at 0 K, r²SCAN predicts that BaCsH6Ir (space group F-43m, no. 216) has a maximum rij^S of 8.31 pm/V, a maximum ratio of clamped n³r to the dielectric constant in the field direction of 5.47 pm/V and a clamped (n³r)_max of 51.4 pm/V.
at 0 K, r²SCAN gives LiGaGeSe4 (space group I-4) a maximum rij^S of 4.60 pm/V, a highest clamped EO figure of merit n³r of 65.0 pm/V and a clamped n³r/ε in the optimal direction (ε parallel to the applied field) of 7.78 pm/V.
at 0 K, r²SCAN predicts that lithium aluminum molybdate (LiAlMo2O8) (space group C2, no. 5) has a maximum rij^S of 1.42 pm/V, a clamped (n³r)_max of 4.5 pm/V and a maximum ratio of clamped n³r to the dielectric constant in the field direction of 1.31 pm/V.
at 0 K, the Pockels tensor gives lanthanum yttrium sulfide (LaYS3) (space group Pnma, no. 62) a maximum rij^S of 0.00 pm/V, a maximum ratio of clamped n³r to the dielectric constant in the field direction of 0.00 pm/V and a clamped (n³r)_max of 0.0 pm/V.
at 0 K, r²SCAN+rVV10 predicts that Cs2NbO3F (space group Cm) has a maximum rij^S of 31.87 pm/V, a highest clamped EO figure of merit n³r of 232.5 pm/V and a clamped n³r/ε in the optimal direction (ε parallel to the applied field) of 12.69 pm/V.
at 0 K, the Pockels tensor gives BrClCs2F2 (space group R-3m, no. 166) a maximum rij^S of 0.00 pm/V, a clamped n³r/ε in the optimal direction (ε parallel to the applied field) of 0.00 pm/V and a highest clamped EO figure of merit n³r of 0.00 pm/V.
at 0 K, r²SCAN+rVV10 gives F2NaNbO2 (space group Pc, no. 7) a maximum rij^S of 58.09 pm/V, a highest clamped EO figure of merit n³r of 426.2 pm/V and a clamped n³r/ε in the optimal direction (ε parallel to the applied field) of 17.89 pm/V.
at 0 K, r²SCAN+rVV10 gives N-phase sodium niobate a maximum rij^S of 42.06 pm/V, a highest clamped EO figure of merit n³r of 438.4 pm/V and a clamped n³r/ε in the optimal direction (ε parallel to the applied field) of 11.75 pm/V.
at 0 K, r²SCAN+rVV10 predicts that AlITe (space group P6_3mc, no. 186) has a maximum rij^S of 2.45 pm/V, a highest clamped EO figure of merit n³r of 28.8 pm/V and a clamped n³r/ε in the optimal direction (ε parallel to the applied field) of 3.79 pm/V.
at 0 K, r²SCAN gives F2O3ScTa (space group Pc, no. 7) a maximum rij^S of 30.03 pm/V, a clamped (n³r)_max of 236.9 pm/V and a maximum ratio of clamped n³r to the dielectric constant in the field direction of 12.13 pm/V.
at 0 K, r²SCAN gives BBr2O3RbZn2 (space group R32, no. 155) a maximum rij^S of 0.49 pm/V, a clamped (n³r)_max of 1.9 pm/V and a maximum ratio of clamped n³r to the dielectric constant in the field direction of 0.44 pm/V.
at 0 K, r²SCAN+rVV10 predicts that F4NaNbO (space group Cc, no. 9) has a maximum rij^S of 35.70 pm/V, a highest clamped EO figure of merit n³r of 180.3 pm/V and a clamped n³r/ε in the optimal direction (ε parallel to the applied field) of 14.77 pm/V.
at 0 K, r²SCAN predicts that AsCsTeZn2 (space group I4mm, no. 107) has a maximum rij^S of 2.08 pm/V, a highest clamped EO figure of merit n³r of 27.3 pm/V and a maximum ratio of clamped n³r to the dielectric constant in the field direction of 2.77 pm/V.
at 0 K, r²SCAN+rVV10 predicts that Na2Se4TiZn (space group I-4, no. 82) has a maximum rij^S of 7.06 pm/V, a clamped (n³r)_max of 87.1 pm/V and a maximum ratio of clamped n³r to the dielectric constant in the field direction of 9.41 pm/V.
at 0 K, r²SCAN+rVV10 predicts that GeKLaS4 (space group P2_1, no. 4) has a maximum rij^S of 2.08 pm/V, a highest clamped EO figure of merit n³r of 21.9 pm/V and a clamped n³r/ε in the optimal direction (ε parallel to the applied field) of 1.66 pm/V.
at 0 K, r²SCAN+rVV10 predicts that SnICl (space group P63mc) has a maximum rij^S of 6.72 pm/V, a highest clamped EO figure of merit n³r of 74.8 pm/V and a clamped n³r/ε in the optimal direction (ε parallel to the applied field) of 6.49 pm/V.